Calculated properties

According to PBEsol at r2SCAN's lattice, interstitial F in InGaZnO4 [P2/m] (Ga and Zn ordered in rows, charge -1, Cs symmetry) has a length of the defect's F-Ga bond of 1.974 Å.